Relaxed structures from a DFT study of interstitial Cu at the Te core of the Frank partial of interstitial type in CdTe (F-43m)

They can include metastable forms and reference structures, such as a clean host or a free molecule. Learned potentials proposed many of the starting structures, and made any amorphous part.

The defect in the dipole's cell (Cd312CuTe312, charge +1), relaxed in r2SCAN:
625
Lattice="24.1519 -24.6526 0.0031 23.9229 24.6526 -0.1369 0 0 18.5481" pbc="T T T"
Cd 33.39 -11.365 -0.052
Cd 41.628 2.282 -0.086
Te 25.316 3.296 -0.053
Te 33.542 3.309 -0.068
Cd 28.041 4.218 -0.055
Cd 35.847 5.054 -0.068
Te 19.867 7.131 -0.061
Te 28.041 7.076 -0.085
Cd 22.595 8.005 -0.073
Cd 30.717 8.094 -0.109
Te 22.667 10.855 -0.092
Cd 25.362 11.783 -0.106
Cd 17.392 12.17 -0.072
Cd 25.488 -22.241 0.033
Te 25.285 -19.419 -0.015
Cd 27.922 -18.453 -0.003
Te 27.923 -15.635 -0.016
Cd 30.617 -14.802 -0.001
Te 14.663 -12.496 -0.001
Te 30.626 -11.983 -0.028
Cd 25.297 -10.865 -0.035
Te 33.349 -8.515 -0.042
Te 17.311 -8.355 -0.023
Cd 12.029 -8.157 -0.012
Te 25.332 -8.025 -0.043
Cd 36.126 -7.964 -0.02
Cd 19.914 -7.166 -0.037
Cd 28.041 -7.134 -0.04
Te 12.219 -5.319 -0.018
Cd 6.743 -5.109 0.011
Te 36.073 -5.088 0.021
Te 19.938 -4.301 -0.044
Te 28.097 -4.283 -0.039
Cd 30.839 -3.448 -0.03
Cd 22.625 -3.319 -0.042
Te 6.706 -2.284 0.015
Cd 4.039 -1.381 -0.001
Te 30.854 -0.56 0.001
Te 22.601 -0.461 -0.044
Cd 17.058 0.345 -0.047
Cd 33.581 0.34 -0.015
Cd 25.331 0.442 -0.031
Te 17.017 3.332 0.02
Cd 19.749 4.255 -0.035
Te 9.017 5.207 -0.021
Te 11.846 8.454 0.023
Cd 14.669 8.751 -0.022
Te 14.614 11.614 -0.042
Te 3.986 1.435 0.082
Cd 11.775 5.692 0.411
Cd 37.715 1.986 1.073
Cd 40.479 -1.377 2.026
Te 43.098 -2.352 2.129
Cd 13.572 -0.846 2.086
Te 40.223 -5.82 2.187
Cd 42.972 -5.157 2.176
Cd 7.939 -1.163 2.246
Te 40.317 1.407 2.218
Cd 45.492 2.391 2.15
Cd 32.138 4.271 2.246
Te 37.386 4.521 2.231
Cd 15.596 4.573 2.249
Cd 39.942 5.78 2.152
Te 23.961 7.068 2.247
Te 32.101 7.177 2.21
Cd 26.669 8.006 2.234
Cd 34.552 8.687 2.158
Te 26.719 10.857 2.214
Te 18.631 11.059 2.244
Te 34.679 11.541 2.18
Cd 21.361 11.853 2.227
Cd 29.386 11.877 2.197
Te 21.395 14.689 2.205
Te 29.44 14.735 2.186
Cd 24.085 15.59 2.195
Cd 32.022 15.939 2.173
Cd 16.073 16.019 2.219
Te 24.087 18.422 2.176
Cd 26.735 19.404 2.178
Cd 24.112 23.215 2.165
Te 24.203 -23.268 2.307
Te 21.378 -19.445 2.3
Cd 24.004 -18.434 2.303
Te 15.992 -16.052 2.306
Te 31.923 -15.799 2.309
Te 23.953 -15.607 2.294
Cd 18.589 -14.888 2.291
Cd 26.611 -14.649 2.294
Te 34.677 -12.363 2.296
Te 18.633 -12.05 2.285
Te 26.626 -11.82 2.287
Cd 13.27 -11.722 2.322
Cd 29.332 -10.963 2.289
Cd 21.255 -10.934 2.282
Te 37.417 -9.066 2.294
Te 13.404 -8.868 2.34
Te 21.299 -8.084 2.271
Te 29.358 -8.126 2.282
Cd 15.917 -7.48 2.281
Cd 32.108 -7.381 2.275
Cd 23.975 -7.096 2.276
Te 8.201 -5.873 2.303
Cd 10.759 -4.619 2.259
Te 15.962 -4.605 2.252
Te 32.135 -4.513 2.29
Te 24.02 -4.245 2.267
Cd 18.556 -3.394 2.28
Cd 26.733 -3.336 2.28
Te 2.832 -2.414 2.328
Te 10.814 -1.731 2.26
Te 34.887 -0.895 2.348
Te 18.483 -0.507 2.286
Te 26.748 -0.48 2.28
Cd 29.477 0.419 2.317
Cd 21.202 0.462 2.274
Te 8.257 1.607 2.262
Cd 5.507 2.385 2.29
Te 21.182 3.322 2.267
Te 29.44 3.285 2.265
Te 12.841 3.965 2.325
Cd 23.922 4.217 2.266
Te 5.048 5.182 2.304
Cd 7.698 6.042 2.321
Te 15.83 7.481 2.273
Cd 18.585 8.204 2.254
Cd 10.525 9.474 2.324
Cd 13.332 12.725 2.279
Cd 34.917 -3.835 2.357
Cd 37.06 0.019 4.007
Te 39.036 -2.056 4.354
Cd 11.839 5.547 4.397
Cd 38.901 -4.842 4.505
Cd 44.371 -1.422 4.455
Te 4.033 1.424 4.529
Te 44.261 1.386 4.464
Te 17.018 3.384 4.538
Te 41.369 5.082 4.479
Te 35.952 7.919 4.475
Cd 30.721 8.1 4.528
Cd 38.475 9.289 4.489
Te 22.671 10.858 4.546
Te 30.757 10.978 4.517
Cd 25.366 11.788 4.532
Cd 33.286 12.326 4.5
Te 25.411 14.631 4.513
Te 17.36 14.984 4.539
Cd 28.072 15.622 4.504
Cd 20.104 15.693 4.522
Te 20.109 18.511 4.495
Te 28.084 18.466 4.488
Cd 22.789 19.402 4.495
Te 22.847 22.23 4.478
Cd 25.526 -22.254 4.569
Te 25.294 -19.43 4.614
Cd 20.057 -18.518 4.618
Cd 27.927 -18.455 4.618
Te 19.986 -15.704 4.612
Te 27.916 -15.638 4.608
Cd 30.61 -14.806 4.611
Cd 22.62 -14.662 4.61
Te 14.677 -12.514 4.624
Te 30.621 -11.986 4.609
Te 22.622 -11.828 4.605
Cd 33.374 -11.326 4.612
Cd 17.234 -11.226 4.598
Cd 25.294 -10.862 4.604
Te 9.491 -9.472 4.64
Te 33.347 -8.487 4.605
Te 17.325 -8.37 4.573
Te 25.334 -8.022 4.598
Cd 36.129 -7.959 4.618
Cd 19.929 -7.188 4.593
Cd 28.042 -7.129 4.602
Cd 6.765 -5.099 4.597
Te 19.97 -4.323 4.572
Te 28.098 -4.278 4.602
Cd 14.647 -3.793 4.62
Cd 30.842 -3.449 4.611
Cd 22.65 -3.324 4.586
Te 6.822 -2.264 4.586
Cd 4.12 -1.395 4.625
Te 30.854 -0.56 4.643
Te 22.635 -0.466 4.572
Cd 33.581 0.342 4.628
Cd 25.359 0.446 4.596
Cd 17.14 0.476 4.61
Cd 41.608 2.281 4.564
Te 25.326 3.299 4.583
Te 33.541 3.31 4.569
Cd 28.049 4.222 4.583
Cd 19.778 4.266 4.573
Te 9.046 5.12 4.63
Cd 35.845 5.058 4.569
Te 19.867 7.138 4.577
Te 28.045 7.08 4.552
Cd 22.598 8.009 4.566
Te 11.838 8.353 4.593
Cd 14.648 8.731 4.569
Te 14.599 11.593 4.597
Cd 17.377 12.155 4.559
Cd 12.002 -8.085 4.652
Te 12.106 -5.197 4.688
Te 36.076 -5.081 4.661
Te 14.47 -0.873 4.71
Cd 11.285 -1.565 4.908
Cd 9.227 2.345 4.865
Cd 37.705 1.99 5.678
Cd 40.473 -1.378 6.671
Te 40.217 -5.823 6.824
Cd 42.966 -5.158 6.815
Te 43.093 -2.352 6.772
Cu 12.915 -0.314 6.778
Te 11.582 1.922 6.775
Cd 45.531 2.383 6.759
Te 12.966 4.39 6.842
Cd 39.935 5.782 6.791
Te 32.099 7.175 6.847
Cd 34.553 8.68 6.798
Te 34.678 11.533 6.816
Cd 29.385 11.877 6.835
Te 21.389 14.679 6.84
Te 29.432 14.735 6.828
Cd 24.081 15.583 6.831
Cd 32.008 15.954 6.818
Te 24.095 18.417 6.81
Cd 26.746 19.4 6.804
Cd 24.129 23.23 6.779
Te 24.252 -23.252 6.886
Te 21.376 -19.453 6.932
Te 29.201 -19.426 6.942
Cd 23.996 -18.436 6.922
Te 15.988 -16.05 6.946
Te 31.906 -15.799 6.931
Te 23.953 -15.609 6.926
Cd 18.585 -14.885 6.928
Cd 26.612 -14.652 6.923
Te 34.677 -12.405 6.913
Te 18.627 -12.047 6.921
Te 26.624 -11.822 6.922
Cd 13.273 -11.745 6.937
Cd 29.329 -10.962 6.923
Cd 21.251 -10.934 6.924
Te 37.411 -9.076 6.93
Te 13.412 -8.894 6.944
Te 21.297 -8.084 6.916
Te 29.36 -8.125 6.922
Cd 15.954 -7.571 6.906
Cd 32.109 -7.375 6.931
Cd 23.973 -7.094 6.916
Te 16.051 -4.705 6.877
Te 32.14 -4.508 6.934
Te 24.018 -4.243 6.911
Cd 18.607 -3.407 6.89
Cd 26.731 -3.333 6.921
Te 2.85 -2.415 6.924
Te 18.569 -0.519 6.867
Te 26.742 -0.478 6.925
Cd 21.269 0.468 6.891
Te 40.294 1.404 6.864
Cd 5.046 2.418 6.945
Te 21.187 3.327 6.891
Te 29.44 3.285 6.906
Cd 23.928 4.221 6.899
Cd 32.138 4.269 6.885
Cd 15.916 4.52 6.902
Te 37.383 4.515 6.865
Cd 7.734 6.049 6.935
Te 23.964 7.071 6.885
Te 15.789 7.437 6.902
Cd 26.672 8.007 6.87
Cd 18.564 8.185 6.891
Cd 10.516 9.419 6.887
Te 26.718 10.857 6.852
Te 18.616 11.041 6.878
Cd 21.35 11.841 6.862
Cd 13.325 12.715 6.917
Cd 16.067 16.015 6.855
Te 8.133 -5.854 6.954
Cd 34.922 -3.824 6.996
Cd 7.957 -1.354 6.981
Te 34.906 -0.882 6.987
Cd 29.472 0.419 6.957
Te 7.688 1.425 7.014
Cd 10.668 -4.588 7.061
Te 10.741 -1.72 7.562
Te 14.576 -0.931 8.733
Cd 37.06 0.028 8.682
Te 39.03 -2.061 8.997
Cd 38.899 -4.848 9.146
Cd 14.632 -3.785 9.143
Cd 44.389 -1.421 9.087
Te 44.291 1.389 9.082
Cd 9.419 2.271 9.12
Te 41.374 5.079 9.11
Cd 11.73 5.69 9.094
Te 35.955 7.913 9.113
Cd 38.471 9.298 9.129
Cd 33.281 12.317 9.135
Cd 28.055 15.605 9.148
Te 28.04 18.444 9.139
Te 20.117 18.515 9.129
Cd 22.798 19.409 9.125
Te 22.871 22.238 9.099
Te 25.266 -19.417 9.25
Cd 27.899 -18.443 9.247
Te 19.986 -15.702 9.247
Te 27.909 -15.628 9.247
Cd 30.604 -14.798 9.24
Cd 22.622 -14.666 9.245
Te 30.623 -11.982 9.242
Te 22.622 -11.832 9.242
Cd 33.39 -11.376 9.248
Cd 17.233 -11.243 9.246
Cd 25.293 -10.864 9.241
Te 33.349 -8.524 9.242
Te 17.333 -8.389 9.23
Te 25.331 -8.023 9.236
Cd 19.926 -7.178 9.234
Cd 28.039 -7.13 9.239
Te 19.96 -4.312 9.226
Te 28.097 -4.279 9.24
Cd 22.643 -3.322 9.23
Te 22.62 -0.463 9.229
Cd 17.113 0.352 9.161
Cd 25.347 0.445 9.244
Cd 41.637 2.28 9.179
Te 17.067 3.318 9.222
Te 25.316 3.298 9.225
Te 33.542 3.308 9.208
Cd 28.041 4.219 9.221
Cd 19.815 4.257 9.22
Cd 35.85 5.048 9.209
Te 9.024 5.056 9.24
Te 19.857 7.129 9.212
Te 28.041 7.077 9.19
Cd 22.591 8.004 9.2
Cd 30.717 8.095 9.166
Te 11.842 8.456 9.227
Cd 14.672 8.73 9.223
Te 22.66 10.852 9.183
Te 30.752 10.972 9.154
Te 14.611 11.593 9.23
Cd 25.356 11.778 9.17
Cd 17.388 12.162 9.195
Te 25.394 14.62 9.154
Te 17.363 14.989 9.175
Cd 20.108 15.697 9.158
Cd 25.378 -22.241 9.257
Cd 20.06 -18.517 9.251
Te 14.664 -12.505 9.264
Te 9.483 -9.487 9.271
Cd 12.022 -8.17 9.283
Cd 36.124 -7.967 9.254
Te 12.182 -5.321 9.302
Cd 6.721 -5.145 9.299
Te 36.073 -5.09 9.296
Cd 30.84 -3.447 9.25
Te 6.715 -2.325 9.3
Cd 4.048 -1.421 9.273
Te 30.854 -0.559 9.28
Cd 33.581 0.34 9.263
Te 3.852 1.392 9.256
Cd 37.733 1.98 10.367
Te 11.869 1.977 11.069
Cd 13.497 -0.496 11.223
Cd 40.483 -1.376 11.301
Te 43.103 -2.352 11.402
Te 7.817 1.497 11.42
Cd 45.469 2.39 11.426
Te 13.006 4.502 11.429
Cd 39.948 5.778 11.427
Cd 34.552 8.682 11.432
Cd 24.107 23.218 11.435
Te 31.914 -15.796 11.548
Cd 15.932 -7.532 11.531
Te 40.222 -5.829 11.461
Cd 42.971 -5.159 11.451
Te 15.996 -4.668 11.47
Te 24.017 -4.245 11.549
Cd 18.56 -3.4 11.539
Te 18.481 -0.511 11.518
Cd 21.199 0.455 11.534
Te 40.342 1.408 11.495
Cd 5.156 2.401 11.525
Te 29.437 3.285 11.542
Cd 23.916 4.213 11.545
Cd 32.136 4.268 11.521
Te 37.391 4.521 11.506
Cd 15.947 4.56 11.538
Cd 7.703 6.058 11.547
Te 23.955 7.065 11.52
Te 32.099 7.174 11.484
Cd 26.664 8.003 11.508
Cd 18.585 8.201 11.536
Te 26.716 10.853 11.488
Te 18.618 11.051 11.519
Te 34.676 11.534 11.453
Cd 21.352 11.846 11.504
Cd 29.383 11.876 11.474
Te 21.385 14.682 11.48
Te 29.437 14.733 11.464
Cd 24.076 15.586 11.473
Cd 32.019 15.947 11.463
Cd 16.064 16.008 11.494
Te 24.078 18.419 11.453
Cd 26.728 19.398 11.464
Te 24.18 -23.265 11.58
Te 21.365 -19.445 11.575
Te 29.183 -19.437 11.554
Cd 23.989 -18.43 11.572
Te 15.994 -16.055 11.578
Te 23.947 -15.605 11.569
Cd 18.592 -14.891 11.571
Cd 26.606 -14.648 11.566
Te 34.681 -12.443 11.569
Te 18.632 -12.053 11.566
Te 26.622 -11.819 11.562
Cd 13.272 -11.744 11.592
Cd 29.328 -10.964 11.561
Cd 21.253 -10.934 11.561
Te 37.409 -9.086 11.565
Te 13.411 -8.896 11.612
Te 21.297 -8.084 11.553
Te 29.356 -8.127 11.558
Cd 32.108 -7.39 11.558
Cd 23.972 -7.096 11.555
Te 8.191 -5.869 11.59
Cd 10.742 -4.574 11.611
Te 32.133 -4.521 11.568
Cd 34.914 -3.84 11.632
Cd 26.73 -3.336 11.559
Te 2.825 -2.419 11.603
Te 10.811 -1.723 11.636
Cd 7.988 -1.277 11.583
Te 34.884 -0.901 11.625
Te 26.744 -0.48 11.562
Cd 29.473 0.419 11.594
Te 21.171 3.319 11.555
Te 15.809 7.466 11.554
Cd 10.537 9.373 11.611
Cd 13.322 12.705 11.552
Cd 37.053 0.015 13.287
Te 39.034 -2.057 13.626
Cd 44.372 -1.42 13.729
Te 35.953 7.914 13.748
Cd 38.899 -4.844 13.777
Cd 14.645 -3.848 13.812
Te 14.543 -1 13.76
Te 22.612 -0.462 13.85
Te 44.28 1.39 13.763
Cd 41.627 2.283 13.847
Te 33.542 3.307 13.843
Cd 35.847 5.053 13.844
Te 41.372 5.083 13.758
Te 28.04 7.076 13.825
Cd 22.591 8.002 13.839
Cd 30.717 8.096 13.802
Cd 38.477 9.281 13.763
Te 22.665 10.851 13.82
Te 30.754 10.973 13.791
Cd 25.361 11.783 13.806
Cd 17.356 12.138 13.838
Cd 33.283 12.322 13.774
Te 25.405 14.626 13.788
Te 17.348 14.969 13.813
Cd 28.066 15.619 13.783
Cd 20.092 15.687 13.797
Te 20.106 18.506 13.769
Te 28.075 18.46 13.772
Cd 22.785 19.404 13.774
Te 22.849 22.234 13.754
Cd 25.44 -22.249 13.877
Te 25.279 -19.423 13.883
Cd 20.06 -18.515 13.902
Cd 27.915 -18.451 13.881
Te 19.987 -15.7 13.895
Te 27.914 -15.634 13.879
Cd 30.608 -14.807 13.865
Cd 22.623 -14.662 13.892
Te 14.681 -12.524 13.898
Te 30.627 -11.987 13.872
Te 22.619 -11.828 13.884
Cd 33.393 -11.368 13.884
Cd 17.232 -11.221 13.879
Cd 25.293 -10.865 13.883
Te 9.493 -9.483 13.917
Te 33.35 -8.52 13.876
Te 17.317 -8.367 13.857
Cd 12.004 -8.095 13.924
Te 25.329 -8.024 13.877
Cd 36.126 -7.968 13.889
Cd 19.918 -7.177 13.868
Cd 28.038 -7.133 13.879
Cd 6.761 -5.109 13.902
Te 36.075 -5.091 13.933
Te 19.953 -4.312 13.851
Te 28.093 -4.282 13.88
Cd 30.837 -3.451 13.884
Cd 22.634 -3.32 13.862
Te 6.779 -2.283 13.908
Cd 4.101 -1.396 13.907
Te 30.848 -0.563 13.919
Cd 33.573 0.338 13.901
Cd 17.088 0.376 13.866
Cd 25.339 0.443 13.873
Te 3.93 1.42 13.865
Cd 8.835 2.263 13.896
Te 17.003 3.341 13.896
Te 25.314 3.297 13.864
Cd 28.039 4.219 13.858
Cd 19.768 4.251 13.877
Te 8.897 5.09 13.893
Cd 11.685 5.344 13.947
Te 19.857 7.127 13.854
Te 11.816 8.216 13.889
Cd 14.609 8.701 13.885
Te 14.578 11.56 13.87
Te 12.118 -5.248 13.967
Te 11.642 1.867 14.104
Cd 11.556 -0.992 14.244
Cd 37.713 1.989 14.953
Cd 40.474 -1.379 15.942
Te 43.093 -2.353 16.046
Te 40.216 -5.826 16.096
Cd 42.964 -5.159 16.089
Te 16.026 -4.683 16.142
Te 40.299 1.403 16.137
Cd 45.546 2.384 16.069
Te 37.385 4.514 16.141
Cd 39.937 5.785 16.07
Te 32.097 7.172 16.12
Cd 26.669 8.005 16.144
Cd 34.551 8.676 16.07
Te 26.719 10.856 16.124
Te 34.679 11.526 16.087
Cd 21.357 11.85 16.137
Cd 29.385 11.878 16.109
Te 21.392 14.686 16.113
Te 29.439 14.735 16.1
Cd 24.083 15.589 16.105
Cd 16.064 16.012 16.129
Cd 32.013 15.966 16.093
Te 24.097 18.423 16.086
Cd 26.748 19.408 16.089
Cd 24.118 23.235 16.062
Te 24.268 -23.246 16.237
Te 21.384 -19.452 16.212
Te 29.179 -19.416 16.214
Cd 24.007 -18.436 16.208
Te 15.988 -16.047 16.226
Te 31.906 -15.744 16.203
Te 23.961 -15.61 16.205
Cd 18.582 -14.874 16.209
Cd 26.623 -14.659 16.208
Te 34.685 -12.452 16.19
Te 18.619 -12.035 16.207
Cd 13.276 -11.757 16.211
Te 26.629 -11.828 16.197
Cd 29.335 -10.974 16.195
Cd 21.246 -10.927 16.201
Te 37.408 -9.08 16.203
Te 13.423 -8.912 16.214
Te 21.286 -8.076 16.193
Te 29.362 -8.134 16.192
Cd 15.942 -7.542 16.188
Cd 32.11 -7.382 16.191
Cd 23.964 -7.092 16.192
Te 8.166 -5.852 16.237
Te 32.138 -4.514 16.202
Te 24.004 -4.24 16.187
Cd 18.576 -3.387 16.168
Cd 26.72 -3.336 16.196
Te 2.837 -2.405 16.218
Cd 8.066 -1.397 16.244
Te 18.525 -0.505 16.17
Te 26.73 -0.48 16.199
Cd 29.462 0.416 16.231
Cd 21.226 0.463 16.169
Cd 5.051 2.428 16.234
Te 21.167 3.325 16.193
Te 29.436 3.283 16.178
Cd 23.909 4.217 16.179
Cd 32.136 4.266 16.157
Cd 7.69 6.12 16.213
Te 23.961 7.068 16.157
Te 15.812 7.474 16.197
Cd 18.581 8.206 16.174
Cd 10.545 9.354 16.186
Te 18.623 11.057 16.155
Cd 13.322 12.713 16.192
Cd 10.681 -4.486 16.298
Cd 34.92 -3.83 16.267
Te 34.901 -0.889 16.256
Te 7.662 1.401 16.255
Cd 15.878 4.547 16.264
Te 12.952 4.618 16.489
Te 10.777 -1.706 16.763
Te 12.001 2.054 17.031
Cd 37.058 0.025 17.941
Te 14.534 -0.876 18.12
Cd 9.345 2.455 18.224
Te 39.029 -2.06 18.267
Cd 38.898 -4.847 18.417
Cd 14.655 -3.714 18.419
Cd 44.385 -1.422 18.363
Te 44.281 1.388 18.373
Te 41.377 5.082 18.388
Te 35.955 7.918 18.387
Cd 38.47 9.306 18.407
Te 30.754 10.971 18.427
Cd 33.284 12.315 18.406
Te 25.404 14.626 18.424
Te 17.368 14.998 18.449
Cd 28.064 15.617 18.416
Cd 20.112 15.701 18.433
Te 20.117 18.518 18.402
Te 28.063 18.456 18.412
Cd 22.798 19.41 18.401
Te 22.865 22.238 18.382
Cd 20.066 -18.517 18.528
Te 19.989 -15.702 18.52
Cd 22.625 -14.666 18.521
Te 22.624 -11.832 18.513
Cd 17.223 -11.212 18.528
Te 9.495 -9.491 18.539
